Simulation summary

When an O atom (bonded to 2 In and 1 Ga at 1.86 to 2.21 Å) in am-InGaZnO4 (quenched sample no. 5, free of defects) is calculated with LAK on r2SCAN geometries (remark: such values missed their lab check; a learned potential made the glass), the ¹⁷O QCC (C_Q) is 4.13 MHz.

We ran r2SCAN+rVV10 on a 3-atom ruthenium cluster on the α-cristobalite SiO2(101) surface functionalized with 4.9 Si-CH3 groups/nm² (adsorbed without reacting with the surface) (remark: this method missed its lab check; rests on an intact structure that is metastable against reacting with the surface; the flat form isn't level) and found that its energy of the heaped or upright form less the flat-lying form is -1.39 eV.